Formula & System & Theory & Remark & Result \\
\hline
polar o-phase (Pca21) ZrO$_2$ (111) film with 5 layers of metal ions and vacuum on both sides & polar axis c, with 1 HCl taken up on each face per 46 Å² cell & r2SCAN+rVV10 & the same calculation in HSE06 missed its lab check; it may have no barrier to the lower form; sensitive to the arrangement of H; only metastable; the k-mesh can miss a band edge & ionisation energy (from the bulk band edge, polarization's positive face) 7.54 eV \\
freestanding Hf$_{0.5}$Zr$_{0.5}$O$_2$ membrane with (101) faces and 2 cation layers, derived from the tetragonal P42/nmc polymorph & indexed on a 3.6 × 3.6 × 5.2 Å cell, Hf and Zr in alternate planes, with 4 × (O replaced by 2 F) on each face per 45 Å² cell & r2SCAN+rVV10 & not checked against measurements; the film left that phase as it relaxed, and what it became depends on the search; the k-mesh can miss a band edge & ionisation energy (face with the higher vacuum level) 9.79 eV; ionisation energy (face with the lower vacuum level) 9.74 eV; electron affinity (face with the higher vacuum level) 4.50 eV; electron affinity (face with the lower vacuum level) 4.46 eV \\
a free-standing (10-10) film of 5 cation layers cut from hexagonal (P-3m1) La2O3 & indexed on a 3.9 × 3.9 × 6.1 Å cell, bare & one-shot HSE06 on r2SCAN+rVV10 orbitals and geometries & this method missed its lab check; the k-mesh can miss a band edge & ionisation energy (from the bulk band edge, face with the higher vacuum level) 6.39 eV; ionisation energy (from the bulk band edge, face with the lower vacuum level) 6.36 eV \\
freestanding HfO$_2$ membrane with (112) faces and 8 cation layers, derived from the tetragonal P42/nmc polymorph & indexed on a 3.6 × 3.6 × 5.2 Å cell, with 1 × (O added as a peroxide) on each face per 36 Å² cell & one-shot HSE06 on r2SCAN+rVV10 orbitals and geometries & not checked against measurements; the k-mesh can miss a band edge & ionisation energy (mean of both faces) 7.72 eV; electron affinity (mean of both faces) 2.10 eV; calculated band gap (counting any surface states) 5.61 eV \\
a free-standing (-111) film of 6 cation layers cut from monoclinic (P21/c) ZrO2 & bare, doped with 1 Ba for Zr and 1 O vacancy per 44 Å² cell, dopants in the second cation layer & r2SCAN+rVV10 & not checked against measurements; the k-mesh can miss a band edge & ionisation energy (face near the dopants) 6.44 eV; ionisation energy (far face) 6.85 eV; electron affinity (face near the dopants) 2.79 eV; electron affinity (far face) 3.20 eV; calculated band gap (counting any surface states) 3.65 eV \\
a free-standing (010) film of 6 cation layers cut from polar orthorhombic (Pca21) Hf0.5Zr0.5O2 & polar axis c, Hf and Zr in alternate planes, 2×1 cell, bare, doped with 1 Ge for Hf per 53 Å² cell, dopants in the second cation layer & r2SCAN+rVV10 & not checked against measurements; the k-mesh can miss a band edge & ionisation energy (face near the dopants) 8.23 eV; ionisation energy (far face) 8.07 eV; electron affinity (face near the dopants) 4.33 eV; electron affinity (far face) 4.17 eV; calculated band gap (counting any surface states) 3.90 eV \\
free-standing rutile (P42/mnm) GeO$_2$(101) slab with 10 cation layers & bare & one-shot HSE06 on r2SCAN+rVV10 orbitals and geometries & this method missed its lab check; the k-mesh can miss a band edge & ionisation energy (from the bulk band edge, mean of both faces) 8.65 eV \\
a free-standing (110) film of 4 cation layers cut from rutile (P42/mnm) SnO2 & 2×1 cell, with 2 HF taken up on each face per 43 Å² cell & one-shot HSE06 on r2SCAN+rVV10 orbitals and geometries & this method missed its lab check; sensitive to the arrangement of H; the k-mesh can miss a band edge & ionisation energy (from the bulk band edge, mean of both faces) 9.40 eV \\
unsupported ultrathin film of alpha-phase Al$_2$O$_3$ (corundum, R$\bar{3}$c) consisting of 7 cation layers parallel to (0001) & indexed on a 4.8 × 4.8 × 13.0 Å cell, 2×2 cell, bare, doped with 1 In for Al per 78 Å² cell, dopants in the middle layers & r2SCAN+rVV10 & not checked against measurements; the k-mesh can miss a band edge & ionisation energy (face with the higher vacuum level) 6.65 eV; ionisation energy (face with the lower vacuum level) 6.43 eV; electron affinity (face with the higher vacuum level) 1.45 eV; electron affinity (face with the lower vacuum level) 1.23 eV; calculated band gap (counting any surface states) 5.20 eV \\
free-standing rutile (P42/mnm) TiO$_2$(110) slab with 6 cation layers & 2×1 cell, bare, doped with 2 Ga for Ti and 1 O vacancy per 38 Å² cell, dopants in the outermost cation layer & r2SCAN+rVV10 & not checked against measurements; the k-mesh can miss a band edge & ionisation energy (face near the dopants) 7.29 eV; ionisation energy (far face) 7.63 eV; electron affinity (face near the dopants) 4.94 eV; electron affinity (far face) 5.28 eV; calculated band gap (counting any surface states) 2.35 eV \\
free-standing (100) AlN slab (bct, P42/mnm) comprising 6 cation layers & indexed on a 5.3 × 5.3 × 3.1 Å cell, 2×1 cell, with 2 H2O taken up on each face per 33 Å² cell & r2SCAN+rVV10 & the same calculation in HSE06 missed its lab check; sensitive to the arrangement of H; the k-mesh can miss a band edge & ionisation energy (from the bulk band edge, mean of both faces) 6.60 eV \\
free-standing brookite TiO$_2$(210) slab with 4 cation layers & indexed on a 9.2 × 5.4 × 5.1 Å cell, with 4 H2O taken up on each face per 73 Å² cell & r2SCAN+rVV10 & the same calculation in HSE06 missed its lab check; sensitive to the arrangement of H; the k-mesh can miss a band edge & ionisation energy (from the bulk band edge, face with the higher vacuum level) 7.38 eV; ionisation energy (from the bulk band edge, face with the lower vacuum level) 7.00 eV \\